DFT results

formula & symmetry & theory & remark & formation energy [eV atom⁻¹] \\
\hline
AgGaSSe & Cc & PBE & doubtful: it includes the strain energy of another functional's geometry & -0.46 \\
Ni5Co4Pd & P4/m & MACE-MPA-0 (machine-learned potential) & - & 0.10 \\
BaCaNb$_{2}$O$_{6}$ & P4/mmm & r²SCAN & - & -3.04 \\
ReMoO6 & P2/m & r²SCAN & - & -1.86 \\
In$_{3}$Al$_{2}$As$_{3}$Bi$_{2}$ & R3m & PBE & - & -0.12 \\
WMoO$_{6}$ & Cmmm & PW91 & doubtful: it includes the strain energy of another functional's geometry & -2.04 \\
MgZnZr$_{2}$O$_{6}$ & R3 & MACE-MPA-0 (machine-learned potential) & - & -2.93 \\
Sn$_{2}$Si$_{4}$C$_{3}$Ge$_{3}$ & P3m1 & r2SCAN+rVV10 & doubtful: it includes the strain energy of another functional's geometry & 0.41 \\
SbB2N3 & C2/m & LDA & doubtful: it includes the strain energy of another functional's geometry & -0.70 \\
Sn$_{7}$C & Cm & PBE & - & 0.45 \\
W$_{3}$Ag & P2/m & PET-OMAD-S (machine-learned potential) & - & 0.49 \\
Hf$_{2}$NbMoC$_{4}$ & R3m & rev-vdW-DF2 & doubtful: it includes the strain energy of another functional's geometry & -0.68 \\
InGaSbAs & R3m & r²SCAN & - & -0.22 \\
MgZnS$_{2}$ & P4/mmm & revTPSS & doubtful: it includes the strain energy of another functional's geometry & -1.03 \\
Tl$_{2}$Ga$_{2}$Se$_{3}$Te & P3m1 & rev-vdW-DF2 & - & -0.25 \\
Ta$_{2}$TiVB$_{4}$ & P2/m & PET-OMat-S (machine-learned potential) & - & -0.53 \\